1. α-cristobalite SiO2(101) with 4.9 single silanols per nm², reaction O-SiH2(NEt2)* + O3 → O-SiH2(NEtCHMe-OOOH)* (oxidant's insertion; following O-H* + SiH2(NEt2)2 → O-SiH2(NEt2)* + HNEt2; the grafted Si is bonded to one O of the surface), 1.63 nm² cell: RPBE//r2SCAN+rVV10 (remark: not checked against measurements; an electron probably moves on adsorption; the surface has already gained unpaired spins) pre-reaction adsorption energy, negative when bound -0.03 eV
2. bare Ge(100), with buckled dimers (p(2×2)), reaction Ti(NMe2)4 → Ti(NMe2)3* + NMe2* (dissociative adsorption), 1.28 nm² cell: RPBE//r2SCAN+rVV10 (remark: not checked against measurements; a more strongly bound state lies off this path) pre-reaction adsorption energy, negative when bound 0.54 eV
3. clean Si(111)-(2×2) with adatoms, reaction Si3H8(g) → Si3H7* + H* (dissociative adsorption; Si3H7 goes to the Si rest atom and H to the Si adatom) at an adatom and the nearest rest atom (bare Si and bare Si), A = 1.54 nm² per surface cell: r2SCAN+rVV10 (remark: not checked against measurements) pre-reaction adsorption energy, negative when bound -0.48 eV, reaction energy with the separated reactants as the zero of energy, to the product -2.23 eV